Relaxed structures from a DFT study of interstitial H near the interface of Hf0.5Zr0.5O2/SiO2 on Si(001)

They can include metastable forms and reference structures, such as a clean host or a free molecule. Learned potentials proposed many of the starting structures, and made any amorphous part.

A periodic cell (H9Hf34O260Si244Zr32, net moment 1 μB), relaxed in HSE06:
579
Lattice="10.8885 10.8885 0 -10.8885 10.8885 0 1.0861 -0.355 38.0228" pbc="T T T"
O -2.56 8.107 0.222
O -8.028 13.61 0.161
O 2.861 13.61 0.164
O -2.559 18.999 0.219
Si -1.42 9.262 0.276
Si -6.855 14.737 0.295
Si 4.036 14.735 0.297
Si -1.418 20.153 0.269
Si 1.601 1.723 0.421
Si 2.013 7.051 0.384
Si -6.773 9.388 0.437
Si 4.113 9.386 0.437
Si 1.601 12.612 0.427
Si 2.016 17.94 0.379
Si -3.678 6.966 0.507
Si -3.675 17.858 0.506
Si -1.705 3.569 0.625
Si -3.377 12.683 0.586
Si 7.511 12.681 0.584
Si -1.703 14.459 0.627
Si 0.251 8.145 1.556
Si -8.053 10.941 1.629
Si 2.835 10.94 1.631
Si 0.252 19.034 1.55
Si 3.031 5.457 1.726
Si -2.402 10.901 1.723
Si 8.488 10.901 1.721
Si -5.212 13.669 1.667
Si 5.678 13.666 1.668
Si 3.031 16.346 1.724
Si -2.571 5.381 1.812
Si -5.246 8.188 1.756
Si 5.643 8.189 1.754
Si -2.569 16.271 1.81
Si 0.109 2.757 1.859
Si 0.109 13.647 1.863
Si -1.094 6.79 3.003
Si -9.354 9.531 3.003
Si 1.535 9.531 3.006
Si -6.611 12.266 2.985
Si 4.278 12.264 2.986
Si -1.092 17.681 3.001
Si 1.565 4.154 3.073
Si -6.541 6.797 3.132
Si 4.348 6.797 3.132
Si -3.849 9.568 3.055
Si 7.041 9.568 3.053
Si 1.566 15.044 3.074
Si -1.098 1.289 3.196
Si -3.958 4.104 3.166
Si -1.099 12.177 3.198
Si -3.958 14.995 3.164
Si -2.533 2.704 4.44
Si 0.22 5.485 4.445
Si -7.971 8.188 4.389
Si -2.476 8.162 4.376
Si 2.919 8.188 4.389
Si -5.253 10.914 4.388
Si 5.637 10.913 4.388
Si -7.954 13.626 4.383
Si -2.534 13.595 4.439
Si 2.935 13.626 4.383
Si 0.22 16.376 4.444
Si -2.475 19.051 4.374
Si -5.24 5.465 4.541
Si -10.626 10.833 4.498
Si 0.263 10.834 4.5
Si -5.239 16.354 4.541
Si -1.15 4.088 5.775
Si 4.258 4.079 5.806
Si -3.825 6.833 5.806
Si 1.575 6.842 5.782
Si -6.598 9.542 5.763
Si -1.145 9.495 5.798
Si 4.292 9.541 5.763
Si 6.988 12.249 5.783
Si -9.277 12.257 5.79
Si -3.901 12.251 5.781
Si 1.612 12.258 5.79
Si -1.151 14.979 5.774
Si 4.258 14.968 5.807
Si -3.824 17.722 5.806
Si 1.574 17.732 5.783
Si -1.145 20.383 5.798
Si 0.22 2.726 7.133
Si 2.917 5.471 7.137
Si -5.222 8.191 7.138
Si 5.669 8.19 7.138
Si -2.519 10.886 7.113
Si 8.37 10.883 7.115
Si -5.244 13.616 7.142
Si 0.218 13.616 7.131
Si 5.644 13.615 7.142
Si 2.915 16.36 7.137
Si -2.489 5.446 7.165
Si 0.214 8.156 7.166
Si -7.931 10.905 7.162
Si 2.959 10.904 7.161
Si -2.489 16.336 7.166
Si 0.213 19.045 7.168
Si -1.166 1.36 8.475
Si -3.881 4.08 8.498
Si 1.568 4.114 8.489
Si -6.589 6.809 8.489
Si -1.137 6.805 8.536
Si 4.302 6.809 8.49
Si -9.312 9.528 8.5
Si -3.856 9.549 8.499
Si 1.579 9.527 8.498
Si 7.034 9.544 8.503
Si -6.569 12.267 8.524
Si -1.167 12.25 8.473
Si 4.32 12.265 8.525
Si -3.882 14.97 8.499
Si 1.564 15.002 8.49
Si -1.139 17.694 8.539
Si 2.96 2.785 9.838
Si 0.177 10.869 9.823
Si 11.063 10.868 9.83
Si 2.957 13.672 9.835
Si -5.236 5.445 9.857
Si 0.219 5.441 9.884
Si 5.655 5.446 9.862
Si -7.931 8.18 9.859
Si -2.515 8.18 9.871
Si 2.96 8.179 9.859
Si 8.373 8.175 9.881
Si -5.189 10.912 9.87
Si 5.701 10.91 9.87
Si -2.533 13.595 9.855
Si 8.357 13.595 9.856
Si 0.215 16.328 9.888
Si 1.568 1.381 11.071
Si 1.568 12.265 11.07
Si -1.192 4.084 11.195
Si -3.897 6.821 11.208
Si 1.594 6.819 11.218
Si 6.994 6.814 11.222
Si -6.529 9.534 11.197
Si 4.364 9.531 11.199
Si -1.196 14.97 11.2
Si 1.592 17.707 11.219
Si 4.323 4.107 11.271
Si -1.175 9.54 11.256
Si 9.712 9.537 11.266
Si -3.857 12.249 11.287
Si 7.034 12.244 11.286
Si 4.32 14.994 11.267
Si 0.187 2.657 12.436
Si -7.916 10.975 12.4
Si 2.975 10.972 12.398
Si 0.183 13.538 12.433
Si -2.543 5.473 12.557
Si 2.975 5.518 12.609
Si -5.201 8.179 12.628
Si 0.227 8.177 12.57
Si 5.69 8.179 12.637
Si -2.547 16.347 12.577
Si 2.972 16.403 12.607
Si 0.226 19.058 12.578
Si 8.336 10.848 12.699
Si -2.549 10.85 12.689
Si -5.205 13.623 12.66
Si 5.68 13.617 12.65
Si 1.544 4.046 13.716
Si -9.214 9.604 13.74
Si 1.674 9.605 13.74
Si 1.544 14.924 13.707
Si -1.157 6.826 13.918
Si -6.606 12.209 13.924
Si -1.098 12.209 13.923
Si 4.287 12.199 13.925
Si 9.794 12.212 13.923
Si -1.151 17.698 13.928
Si -6.629 6.923 14.05
Si -3.875 15.015 14.035
Si 7.015 15.024 13.999
Si 4.259 6.924 14.054
Si -3.877 9.482 14.137
Si 7.015 9.475 14.156
Si 2.628 2.518 15.079
Si 0.049 5.195 15.053
Si 2.632 13.399 15.071
Si 0.055 16.059 15.06
Si 0.567 0.182 15.16
Si -2.159 2.989 15.153
Si -7.59 8.792 15.209
Si 3.28 8.778 15.22
Si -5.775 10.412 15.217
Si 5.104 10.399 15.228
Si 0.565 11.071 15.158
Si -2.159 13.852 15.187
Si -5.024 5.767 15.311
Si 5.854 5.772 15.334
Si 8.255 7.837 15.471
Si -2.647 7.854 15.456
O 1.566 1.393 15.598
O -1.047 4.099 15.647
O 1.567 12.28 15.596
O -1.035 14.961 15.661
O -3.819 6.767 15.764
O 7.07 6.764 15.775
H 0.822 5.825 16.145
H 0.856 16.682 16.135
O 3.055 3.3 16.436
O 3.066 14.185 16.425
O -2.712 13.086 16.521
O 8.147 13.134 16.488
O 0.321 10.254 16.558
H -5.495 10.833 16.619
H 5.382 10.833 16.628
O 0.331 21.138 16.562
O 5.114 5.425 16.743
O -8.349 8.696 16.689
O 2.493 8.662 16.684
O 5.15 16.269 16.724
O -1.983 8.127 16.941
O -1.949 18.977 16.951
Si 1.292 9.374 17.535
Si 1.314 20.262 17.53
O -4.411 14.464 17.888
O -0.816 16.785 17.931
Si 2.574 3.405 17.976
O -0.872 5.956 17.989
Si -3.038 13.621 18.011
Si 7.883 13.646 17.989
Si 2.589 14.258 17.968
O 6.475 14.436 17.988
O 1.071 4.055 18.065
Si 5.316 4.666 18.148
O 1.069 14.853 18.074
Si 5.311 15.547 18.147
Si -1.112 7.547 18.191
O 0.332 8.269 18.219
Si -1.046 18.37 18.169
O 0.39 19.111 18.18
O -1.65 3.512 18.474
O -1.679 14.379 18.509
O 2.55 1.944 18.635
O 3.831 4.204 18.647
Si -0.385 4.548 18.635
O 2.66 12.794 18.618
O 3.824 15.1 18.637
Si -0.384 15.381 18.628
O -8.932 10.281 18.706
O 1.968 10.272 18.694
O 7.543 12.382 18.925
O -3.458 12.427 18.987
O -4.971 5.601 19.319
O 5.948 5.581 19.321
O -1.893 7.785 19.621
Si 2.042 11.644 19.554
Si -8.917 11.658 19.56
O -1.765 18.566 19.625
O 0.42 1.171 19.904
O 0.531 12.125 19.916
O -4.274 10.124 19.997
O -0.17 4.775 20.21
O 6.549 10.236 20.158
O -0.178 15.651 20.196
Si -3.396 11.474 20.277
Si 7.431 11.567 20.285
O -1.808 11.157 20.459
Si -4.485 5.243 20.823
O 8.934 11.286 20.778
O -8.068 11.536 20.921
O 2.888 11.475 20.907
Si -4.564 16.214 20.87
O -3.055 4.551 21.079
Si -0.542 11.919 21.081
Si -0.549 1.071 21.166
Si -1.691 8.035 21.217
Si -1.557 18.857 21.211
Hf -4.892 8.84 21.334
O -3.083 15.685 21.259
H 6.393 13.386 21.354
O -4.509 6.699 21.531
O 6.747 12.493 21.512
O 5.339 15.041 21.473
O -5.609 15.115 21.493
O -0.425 19.904 21.496
O 6.23 6.784 21.564
O -0.485 8.952 21.569
Hf 6.04 8.995 21.59
O -3.844 12.147 21.665
O 3.334 16.669 21.7
O 3.297 5.85 21.76
Zr -1.131 15.383 21.843
Zr -1.129 4.54 21.854
O -6.734 8.268 21.927
O -0.878 13.323 21.888
O -0.804 2.49 21.966
O 7.967 8.463 21.974
O -3.023 8.621 22.045
O -1.585 6.627 22.076
O 4.149 8.374 22.111
O 2.854 3.222 22.245
O 1.569 7.735 22.247
O 2.928 14.031 22.198
Si 3.933 15.268 22.248
O -1.348 17.518 22.168
O 1.575 18.573 22.195
Si 3.901 4.438 22.276
O 0.114 0.315 22.428
O 0.056 11.171 22.388
Si 3.047 18.086 22.416
Si 3.042 7.262 22.486
O -5.459 10.29 22.621
O 5.047 10.585 22.693
Hf 3.219 11.909 22.803
Hf -7.776 11.981 22.828
Zr 0.702 20.13 23.128
O 0.411 4.859 23.203
Zr 0.649 9.25 23.189
O 0.428 15.653 23.167
O -8.309 9.999 23.302
Zr -3.268 17.524 23.267
Zr -3.296 6.689 23.388
O 2.485 10.025 23.421
Hf -4.309 11.784 23.57
O -6.008 12.853 23.615
Hf 6.552 11.721 23.667
O 1.598 12.72 23.736
O 4.918 12.937 23.724
O 1.568 1.869 23.777
O 3.852 4.65 23.932
O -4.417 5.062 23.862
O 3.851 15.525 23.892
O -4.41 15.957 23.893
Hf -0.468 1.58 24.036
O -2.032 4.904 23.979
Hf -0.441 12.463 23.978
O -2.48 12.892 24.035
O 8.36 12.878 23.97
O -2.01 15.758 23.95
O -5.004 7.651 24.098
O 5.905 7.686 24.065
O 3.361 18.12 24.087
Hf 1.854 3.874 24.242
O 3.336 7.242 24.165
Zr -6.455 9.238 24.169
Zr 4.364 9.265 24.235
Hf 1.871 14.704 24.215
Zr -0.454 16.939 24.733
O 0.582 18.755 24.697
Zr -0.464 6.038 24.829
O 0.564 7.841 24.755
O -0.279 10.67 24.815
O 10.633 10.662 24.815
O -2.188 18.321 24.8
O -2.159 7.475 24.854
O -4.662 10.2 24.946
Hf 5.07 6.006 25.046
O 6.191 10.168 24.961
Hf 5.039 16.85 25.039
O -7.196 11.25 25.109
Zr -3.37 14.539 25.066
Zr 7.492 14.525 25.051
O 3.706 11.249 25.184
O 0.097 3.116 25.322
O 0.128 13.974 25.31
O 1.383 5.496 25.544
O 1.39 16.398 25.467
O -4.315 12.612 25.568
O 6.602 12.553 25.623
Zr -6.342 13.131 25.777
Zr 4.539 13.118 25.82
O 2.7 3.03 25.957
O 2.709 13.924 25.962
O 5.597 14.939 25.97
O -5.292 14.95 25.989
Hf 2.145 7.339 26.097
O -7.196 8.797 26.069
O 3.684 8.801 26.142
Hf 2.14 18.225 26.057
O -4.189 6.297 26.378
O 6.688 6.317 26.399
O 3.773 6.072 26.584
O -2.273 9.772 26.605
O 8.606 9.767 26.569
O -1.084 16.921 26.627
O 3.757 16.955 26.564
O -1.115 6.013 26.694
Hf 8.307 7.591 26.805
Hf 10.518 10.445 26.848
Zr -4.071 10.659 26.82
O 1.451 0.799 26.93
O -2.906 3.757 26.95
Hf -2.592 7.604 26.866
Hf -0.363 10.471 26.857
Zr 6.812 10.647 26.851
O 1.453 11.693 26.948
O 1.268 20.029 26.93
O 1.253 9.144 26.965
Zr -7.874 10.499 26.959
Zr 3.01 10.501 27.02
O -2.896 14.666 26.967
O -0.962 1.482 27.105
O -0.953 12.386 27.134
Hf 0.926 2.738 27.227
Hf 0.919 13.632 27.212
O -6.179 11.797 27.388
O 4.723 11.78 27.442
O -4.371 8.818 27.629
O 6.52 8.813 27.646
Zr -4.394 4.934 27.94
Zr -4.393 15.83 27.945
O 1.903 6.9 28.137
O -0.944 7.927 28.137
O 1.883 17.772 28.101
O -0.918 18.84 28.079
O -3.619 12.057 28.233
O -0.51 3.934 28.277
O 7.282 12.021 28.271
O -0.5 14.837 28.261
O 2.241 3.785 28.398
O 2.243 14.664 28.397
Hf -2.018 13.425 28.464
Hf 8.868 13.406 28.453
O 4.914 14.541 28.48
O -5.98 14.557 28.503
Zr 3.357 5.492 28.564
O -2.884 6.184 28.618
Zr 3.343 16.376 28.555
O -2.851 17.076 28.586
Hf -0.95 5.874 28.848
Hf -0.922 16.784 28.792
O -5.691 6.406 28.91
O 5.212 6.406 28.935
O -8.121 9.72 28.942
O -0.289 10.347 28.948
O 10.609 10.352 28.94
O 2.752 9.728 28.991
Zr 0.821 19.425 29.049
Zr 0.805 8.529 29.073
Zr -5.284 12.794 29.267
Zr 5.605 12.779 29.276
O 0.915 1.882 29.435
Hf -5.117 8.337 29.462
Hf 5.782 8.333 29.476
O 0.902 12.774 29.457
O -3.601 14.374 29.481
O 7.292 14.365 29.474
O -5.488 10.469 29.696
O 5.412 10.471 29.725
O -7.152 12.401 29.962
O 3.736 12.402 29.976
O 0.175 6.938 30.211
O 0.17 17.849 30.186
Hf 2.358 2.973 30.285
O -1.649 12.774 30.346
O 9.255 12.78 30.342
Hf 2.351 13.859 30.287
O 2.906 15.991 30.445
O 2.911 5.097 30.455
O -3.516 8.223 30.466
O 7.386 8.209 30.472
Hf -7.28 10.371 30.583
Hf 3.624 10.374 30.615
Zr -0.014 11.389 30.669
Zr 10.884 11.393 30.661
O -1.346 4.674 30.837
O -1.342 15.554 30.828
O -6.472 8.486 30.971
O 4.426 8.485 30.989
O 0.866 9.368 30.986
O 0.902 20.265 30.966
O -5.049 13.412 31.329
O 5.842 13.412 31.334
Zr 7.916 14.148 31.484
Zr -2.972 14.153 31.487
O 1.971 0.869 31.68
O 1.054 3.698 31.729
O 1.966 11.746 31.69
O 1.059 14.591 31.737
Si -3.175 8.433 32.027
Si 7.722 8.426 32.033
Si -0.307 15.401 32.045
Si -0.308 4.508 32.052
O 3.498 3.381 32.157
O -3.804 4.957 32.178
Hf 0.269 7.869 32.238
O 3.501 14.276 32.153
O -3.804 15.848 32.179
Hf 0.28 18.767 32.222
O 2.403 7.221 32.348
O -1.718 7.871 32.29
O 2.406 18.114 32.338
O -1.705 18.765 32.293
O -3.418 9.981 32.396
O 7.475 9.975 32.397
O -1.011 11.031 32.385
O 9.884 11.02 32.372
Zr 2.514 5.192 32.555
Si -6.058 13.499 32.605
Si 4.827 13.5 32.606
Zr 2.515 16.085 32.551
O 0.344 5.819 32.713
O -3.086 12.623 32.724
O 7.811 12.615 32.715
O 0.347 16.719 32.694
O -7.663 9.855 32.767
O 3.225 9.851 32.786
O -4.374 7.621 32.858
O 6.524 7.619 32.867
Hf -6.819 7.97 33.035
Hf 4.067 7.964 33.046
Si -2.485 11.163 33.02
Si 8.412 11.156 33.015
O -6.617 12.018 32.985
O 4.264 12.018 32.98
O 4.75 16.864 33.048
O 4.752 5.976 33.056
Si -8.127 11.377 33.07
Si 2.754 11.373 33.081
O -1.102 3.6 33.17
Si -4.495 5.97 33.194
Si 6.397 5.969 33.2
O -1.098 14.497 33.172
O -5.459 14.216 33.941
O 5.428 14.212 33.943
O 0.301 8.723 34.028
O 0.309 19.611 34.019
O 1.937 0.792 34.39
O 1.934 11.678 34.402
O 2.448 5.239 34.51
O 2.446 16.131 34.505
O -3.687 5.862 34.606
O -2.641 10.974 34.64
O 8.258 10.974 34.635
O -3.682 16.743 34.609
Si -0.89 3.445 34.827
Si -0.887 14.336 34.827
O 3.425 7.65 34.908
O 3.428 18.542 34.898
O 0.632 2.886 35.178
O 0.634 13.777 35.18
O -1.616 7.468 35.35
O -2.078 13.402 35.348
O 8.807 13.401 35.349
O -1.611 18.357 35.344
O 3.49 2.543 35.428
O -1.248 4.913 35.384
O 3.491 13.429 35.431
O -1.242 15.803 35.39
Si 1.966 1.951 35.533
Si 2.458 6.49 35.535
Si -0.126 8.149 35.462
Si 1.965 12.842 35.54
Si -5.775 13.697 35.469
Si 5.115 13.691 35.47
Si 2.462 17.383 35.529
Si -0.122 19.04 35.453
Si -2.392 6.067 35.574
O -4.679 12.483 35.616
O 6.21 12.475 35.611
Si -2.387 16.956 35.575
Si 7.819 12.146 35.654
Si -3.071 12.151 35.657
O 0.951 7.004 35.83
O 0.956 17.898 35.827
O -0.078 9.228 36.705
O -5.453 14.698 36.716
O 5.44 14.691 36.717
O -0.078 20.119 36.697
O 1.885 1.254 36.993
O 2.885 5.918 36.995
O 1.883 12.146 37.001
O 2.892 16.811 36.988
O -3.013 6.003 37.073
O -3.009 16.895 37.072
H 5.844 9.604 37.249
O -2.73 11.697 37.158
O 8.157 11.693 37.156
H -0.144 3.64 37.316
H -5.039 9.605 37.25
H -0.141 14.526 37.318
O -6.772 7.904 37.987
O 4.113 7.902 37.99
